Within HSE06 hybrid DFT, Ba6As3S (space group P21/c) is found to have a calculated VBM–CBM gap of 0.00 eV.

Within r²SCAN+U, rhombohedral Mn2Fr3O8 (space group R-3m) is found to have a volume of 20.8 A^3/atom.

tetragonal Pd2Zr3 (space group P4/mbm) was studied in r2SCAN meta-GGA, where its Zr-4d N(EF) per eV per Zr atom equals 1.09 and its Pd-4d N(EF) per eV per Pd atom equals 0.17.

monoclinic Bi2PdSr2 (space group C2/m) was studied in r²SCAN+rVV10, where its imaginary part of the interband dielectric function at 3 eV equals 10 and its imaginary part of the interband dielectric function at 5 eV equals 6.7.

Within r²SCAN+rVV10, La6AuAs5 (space group C2/m) is found to have an elastic tensor component C44 of 49.7 GPa, an elastic tensor component C55 of 49.8 GPa, an elastic tensor component C66 of 35.5 GPa, an elastic tensor component C15 of -18.3 GPa, an elastic tensor component C25 of 19.1 GPa and an elastic tensor component C35 of 0.3 GPa.

triclinic C10H11NO3S (space group P-1) was studied in r²SCAN+rVV10, where its shortest C–H bond length equals 1.08 Å, its shortest C–O bond length equals 1.22 Å, its minimum C–C interatomic distance equals 1.38 Å, its shortest C–N bond length equals 1.41 Å and its shortest O–S bond length equals 1.44 Å.

Within r²SCAN+rVV10, trigonal Sn3As2Se6 (space group P-3) is found to have an enthalpy of formation of -0.23 eV atom⁻¹.

trigonal Hg2NaRb3H8 (space group P-3m1) was studied in r2SCAN meta-GGA, where its ⟨V_Bader⟩(Rb) equals 29.4 Å^3, its ⟨V_Bader⟩(Na) equals 10.3 Å^3, its ⟨V_Bader⟩(Hg) equals 30.5 Å^3 and its ⟨V_Bader⟩(H) equals 13.1 Å^3.

cubic Ti2AuS4 (space group Fd-3m) was studied in r2SCAN meta-GGA, where its main component Vzz of the EFG tensor at Au equals 0.00 ×10²¹ V/m², its main component Vzz of the EFG tensor at Ti equals 0.72 ×10²¹ V/m², its EFG asymmetry (Ti) equals 0.00, its Ti quadrupolar coupling magnitude equals 4.31 MHz, its highest nuclear quadrupole resonance frequency of titanium equals 0.925 MHz and its main component Vzz of the EFG tensor at S equals 4.44 ×10²¹ V/m².

Within r2SCAN meta-GGA, hexagonal Zn3Pt2NiZr3 (space group P-62m) is found to have an elastic tensor component C11 of 209 GPa, an elastic tensor component C12 of 119 GPa, an elastic tensor component C13 of 140 GPa, an elastic tensor component C33 of 171 GPa and an elastic tensor component C44 of 73.2 GPa.

hexagonal Al2NiSc6 (space group P-62m) was studied in r2SCAN meta-GGA, where its ρ × λ (worst axis) equals 49.2 ×10⁻¹⁶ Ω m² and its spin polarization of the current equals 11 %.

monoclinic Na5SiAs3 (space group P21/c) was studied in r²SCAN shifted to the HSE06 gap, where its index of refraction along b at a wavelength of 589 nm equals 3.33, its RI at 589 nm (vibration direction 26° from a) equals 3.41 and its refractive index at 57° from [001] at a wavelength of 589 nm equals 3.45.

Within r2SCAN meta-GGA, tetragonal TiLaSb2 (space group P4/nmm) is found to have a mean Ti spin magnetic moment including the spin polarization it induces of 1.23 μB.

Within r²SCAN+U shifted to the HSE06 gap, trigonal WFe2Ba3O9 (space group P-3m1) is found to have a n⊥c (λ = 589 nm) of 2.30 and a refractive index n in the crystallographic c direction at λ = 589 nm of 2.27.

cubic Hg3NaFr4F12 (space group Im-3m) was studied in r2SCAN meta-GGA, where its Drude plasma energy ħΩ_p equals 1.25 eV, its Fermi-surface rms average of vF equals 2.03 ×10⁵ m/s, its ρλ equals 68.1 ×10⁻¹⁶ Ω m² and its spin polarization of the current equals -100 %.

monoclinic PuCe3Ca2N6 (space group C2/m) was studied in r2SCAN meta-GGA, where its average Bader charge of Ca equals 1.45 e, its average Bader charge of Ce equals 1.89 e, its average Bader charge of Pu equals 1.88 e and its average Bader charge of N equals -1.74 e.